DFT results

SevenNet-0 (machine-learned potential) run on SnGeSi₆ (P4̄2m), under 2 GPa finished: lowest q = 0 optical phonon frequency ν_opt (minus sign if imaginary) = 106.5 1/cm
DFT-LDA run on AlGa2N3 (P-3m1) finished: lowest q = 0 optical phonon frequency ν_opt (minus sign if imaginary) = 144.1 1/cm